Computed values

Task: estimate the r2SCAN+rVV10 result for a vacuum-separated ZrO2 (201) slab containing 5 cation planes and constructed from the antipolar orthorhombic structure (space group Pbca) (pristine surface, indexed using lattice parameters 10.1, 5.3 and 5.1 Å) (remark: not checked against measurements; it may have no barrier to the lower form; only metastable).
Answer: cation Bader charge averaged over cation layer 1 (layer 1 at the face with the higher vacuum level) 2.60 e, cation Bader charge averaged over cation layer 2 (layer 1 at the face with the higher vacuum level) 2.66 e, cation Bader charge averaged over cation layer 3 (layer 1 at the face with the higher vacuum level) 2.67 e, cation Bader charge averaged over cation layer 4 (layer 1 at the face with the higher vacuum level) 2.66 e and cation Bader charge averaged over cation layer 5 (layer 1 at the face with the higher vacuum level) 2.60 e

Task: estimate the r2SCAN+rVV10 result for a vacuum-separated HfO2 (010) slab containing 6 cation layers and constructed from the monoclinic structure (space group P21/c) (F substituted for O at 2 F per O, 1 O replaced per 26 Å² on each face) (remark: not checked against measurements).
Answer: average Bader charge on the cations of cation plane 1, counting inwards from the surface (mean of the two sides) 2.67 e, average Bader charge on the cations of cation plane 2, counting inwards from the surface (mean of the two sides) 2.65 e and average Bader charge on the cations of cation plane 3, counting inwards from the surface (mean of the two sides) 2.65 e

Task: estimate the r2SCAN+rVV10 result for a free-standing (-101) film of 10 cation layers cut from monoclinic (P21/c) Hf0.5Zr0.5O2 (Hf and Zr in alternate planes, bare) (remark: not checked against measurements).
Answer: average Bader charge on the cations of cation plane 1, counting inwards from the surface (mean of the two sides) 2.58 e, average Bader charge on the cations of cation plane 2, counting inwards from the surface (mean of the two sides) 2.66 e, average Bader charge on the cations of cation plane 3, counting inwards from the surface (mean of the two sides) 2.66 e, average Bader charge on the cations of cation plane 4, counting inwards from the surface (mean of the two sides) 2.66 e and average Bader charge on the cations of cation plane 5, counting inwards from the surface (mean of the two sides) 2.66 e